Crystal	Space group	Method	Result	lab value
(HF)₂(OF₂)	Cm, No. 8	r2SCAN+rVV10	D_calc 1.82 g cm⁻³; formation energy with respect to competing phases 59 meV atom⁻¹; E_coh 2.53 eV atom⁻¹	-
palmierite-type barium orthovanadate	-	DFT-r2SCAN	D_calc 5.16 g cm⁻³; formation energy with respect to competing phases -141 meV atom⁻¹; E_coh 6.08 eV atom⁻¹	density 5.2 g/cm³ (Sr3(PO4)2 type, single crystal, X-ray density, X-ray diffraction)
Zr2SnB2	P-6m2	DFT-PBEsol	D_calc 7.25 g cm⁻³; electronic density of states at the Fermi level N(EF) 0.22 per eV per atom	-
indium(I) fluoride	Pbcm, No. 57	DFT-r2SCAN	D_calc 5.58 g cm⁻³; formation energy with respect to competing phases 30 meV atom⁻¹; E_coh 3.48 eV atom⁻¹	-